## InScO3 (C2/m), (100) surface, 17.2 Å film
LDA results
conduction band minimum below the vacuum level: 4.5 eV

## Au-Cu-Sn compound Au$_{2}$CuSn$_{3}$ (P-3m1, trigonal), (10-10) slab, 7.4 Å slab
r2SCAN results
remark: doubtful: it includes the strain energy of another functional's geometry
specific surface energy: 0.7 J/m2

## In$_{4}$SSe$_{3}$ (P3m1, trigonal), point defect V$_{\mathrm{Se}}^{0}$ (site 2 of 3), 32 atoms/cell
HSE06@PBE results
computed widest band gap in the vicinity of the Fermi level: 0.863 eV
computed energy separation between the highest filled and lowest empty states: 0.863 eV

## In2BrI (Amm2), sheet, 2 layers
rev-vdW-DF2 results
⟨d$_{NN}$⟩: 3.126 angstrom
height difference Δz between the highest and lowest atoms: 9.823 angstrom
mean interlayer d-spacing: 6.222 angstrom

## dihafnium silicide, slab model of the (101) surface, film thickness ~10 Å
r2SCAN results
density of states within about 0.2 eV of the Fermi energy: 0.532 states/eV per atom

## Ta-W-Mo compound TaWMo (Fmm2, orthorhombic), (010) slab, 9.2 Å slab
PBE results
⟨d$_{NN}$⟩: 2.733 angstrom
extent of the slab's atomic coordinates along the surface normal: 6.972 angstrom
minimum interatomic distance: 2.703 angstrom

## GeSi3 (Fmm2), (100) surface, 11.7 Å film, hydrogen-capped
PBEsol results
conduction band minimum below the vacuum level: 3.8 eV

## CoGeNiSi (Pmm2, orthorhombic)
PET-OMat-S (machine-learned potential) results
remark: doubtful: it relaxed to a cell whose proportions differ from the given one's by over 8%
V/N: 12 A^3/atom

## Pb$_{2}$S$_{5}$SeSn$_{2}$, isolated sheet
PBE results
remark: doubtful
ionisation energy: 6.4 eV

## aluminum orthotantalate(001) surface (P2/c, monoclinic), 7.4 Å slab
PBE results
conduction band minimum below the vacuum level: 3.6 eV

## wurtzite boron monophosphide(10-10) surface, 16.5 Å slab
rSCAN results
remark: doubtful: it includes the strain energy of another functional's geometry
specific surface energy: 1.6 J/m2

## SnMoS$_{4}$ (tin molybdenum sulfide) (P-6m2, hexagonal), with -2% equibiaxial strain applied parallel to (0001)
PBE+D3(BJ) results
a-axis length: 3.300 angstrom
unit-cell edge length c: 11.96 angstrom

## AlAsGaN (P3m1, trigonal), point defect C$_{\mathrm{N}}$, 1-in-9 replacement
PBEsol results
ΔE$_{sub}$: 1.3 eV

## silver tantalate(11-20) surface (R-3c, rhombohedral), 11.0 Å slab
optB86b-vdW results
ionisation energy: 5.8 eV

## GeO$_{4}$Ti(001) surface (I4$_{1}$/a, tetragonal), 7.7 Å slab
PBEsol results
ionisation energy: 7.7 eV

## Sc$_{2}$TaNbO$_{8}$ (scandium tantalum niobium oxide) (C222, orthorhombic)
PBEsol results
ρ$_{calc}$: 5.202 g/cm³
⟨d$_{NN}$⟩: 1.988 angstrom
a-axis length: 5.551 angstrom
cell length b: 10.19 angstrom
unit-cell edge length c: 5.551 angstrom
mean nearest-neighbour (NN) distance of tantalum for a coordination number of 6: 1.984 angstrom